Calculated properties

We ran PBE on Hf$_3$Ti$_2$N$_5$ [R$\bar{3}$m] (+2% uniaxial deformation along [0001], cell otherwise fixed) and found that its near-Fermi-level density of states (DOS, window half-width ≈ 0.2 eV) is 0.372 states/eV per atom, its E$_{strained}$ − E$_{unstrained}$ is 5.673 meV per atom and its uniaxial stress (+ tensile, − compressive) is 8.506 GPa.